1. NiAgCu2In2 in P3m1, (11-20) surface, 6.6 Å film: optPBE-vdW (remark: doubtful: the cell's symmetry or starting geometry may have kept it from a lower structure) work function Φ 4.47 eV
2. Hf4ZrSe8Te2 in Cm, free-standing 2D crystal, 1 layer: rVV10 work function Φ 5.08 eV
3. Fe2RhAu, slab model of the (100) surface, about 8 Å thick ({110} on the underlying tetragonal axes), with Ag for the outermost Au: vdW-DF-C09 work function Φ 4.41 eV
4. Hf2As in P-62m, (10-10) facet, 18.7 Å film: LDA work function Φ 4.17 eV